Computed values

* AuAl2 (purple plague) (space group Fm-3m), fluorite-type structure, in tension along [100], other stresses relaxed: r²SCAN separation of the neighboring aluminum atoms pulled apart most under tensile loading to 0% strain 3.003 Å, separation of the neighboring aluminum atoms pulled apart most under tensile loading to 1% strain 3.033 Å, separation of the neighboring aluminum atoms pulled apart most under tensile loading to 2.5% strain 3.078 Å, separation of the neighboring aluminum atoms pulled apart most under tensile loading to 5% strain 3.153 Å, separation of the neighboring aluminum atoms pulled apart most under tensile loading to 7.5% strain 3.228 Å, separation of the neighboring aluminum atoms pulled apart most under tensile loading to 10% strain 3.303 Å
* monoclinic HfO2 (space group P21/c), Si on Hf's site, charge -1, spin 1/2, about C1 symmetry, nucleus: O with 1 Si at 1.70 Å and 2 Hf at 2.13 Å, 1.7 Å from the atom with the most spin: DD-PBE0 on HSE06 geometries isotropic hyperfine parameter a for ¹⁷O -31.0 MHz, ¹⁷O anisotropic hfi parameter (A∥ − a)/2 -7.85 MHz, ¹⁷O quadrupole coupling constant 2.59 MHz, atomic spin population (Voronoi partitioning) 0.046 electrons